DFT results

HSEsol run on AuCu2Sn3 [R-3], (11-20) surface, 3.6 Å film (remark: doubtful: it includes the strain energy of another functional's geometry) finished: surface energy = 0.72 J/m^2
r²SCAN+SOC run on V6Mo [R-3], (11-20) surface, 5.6 Å film finished: surface energy = 3.16 J/m^2
r²SCAN run on CrMo [Fd3̄m], (110) surface plane, d_slab = 8.5 Å finished: surface energy = 3.08 J/m^2
MACE-MPA-0 (machine-learned potential) run on BiIn₂NiPd [P3m1], (112̄0) surface plane, d_slab = 6.7 Å finished: surface energy = 0.59 J/m^2
r²SCAN run on MgSc2Zn [Fm-3m], (110) surface, 4.8 Å film finished: surface energy = 1.16 J/m^2
r²SCAN run on CaNiPN [P4/nmm], (100) surface, 9.0 Å film finished: surface energy = 1.44 J/m^2
r²SCAN run on Ag₄Zn₅ [I4/mmm], (100) surface plane, d_slab = 4.1 Å finished: surface energy = 1.07 J/m^2
r²SCAN+SOC run on ordered In₀.₅Al₀.₅As₀.₂₅Sb₀.₇₅ [P1], (010) surface plane, d_slab = 4.4 Å (remark: doubtful: it includes the strain energy of another functional's geometry) finished: surface energy = 0.45 J/m^2
BEEF-vdW run on Pd5Zn4Al [P4/mmm], (110) surface, 8.8 Å film (remark: doubtful: it includes the strain energy of another functional's geometry) finished: surface energy = 1.10 J/m^2
SevenNet-0 (machine-learned potential) run on NiGe4 [P4/nbm], (101) surface, 7.6 Å film finished: surface energy = 0.34 J/m^2
r²SCAN run on BaSe₂Zn [Pnma], (001) surface plane, d_slab = 7.6 Å finished: surface energy = 0.55 J/m^2
r²SCAN+D3(BJ)-ATM run on Hf₄MgN₅ [I4/m], (001) surface plane, d_slab = 8.9 Å (remark: doubtful: it includes the strain energy of another functional's geometry) finished: surface energy = 1.82 J/m^2